Simulation summary

- Lu₂MgTe₄ (Fd3̄m, no. 227): DFT (r2SCAN) compression modulus 45 GPa
- La₆ZnSi₂ (P6̄2m, no. 189): DFT (r2SCAN) density 6.06 g/cm^3, formation energy with respect to competing phases 18 meV/atom, cohesive energy per atom 4.28 eV atom⁻¹, DOS(EF) 1.07 per eV per atom